the reaction cyclo[CCHCHCHCHCH]* → CHCHCHCHCHC* on Ru/Si-terminated CsCl-type RuSi(110) was studied in harmonic transition-state theory on r2SCAN+rVV10//rev-vdW-DF2 (remark: the same calculation in rev-vdW-DF2 missed its lab check on barriers), where its log10 of the forward rate constant in s⁻¹ (200 °C) equals -3.9, its log10 of the forward rate constant in s⁻¹ (300 °C) equals -0.9, its log10 of the forward rate constant in s⁻¹ (400 °C) equals 1.1 and its log10 of the backward rate constant in s⁻¹ (300 °C) equals 7.4.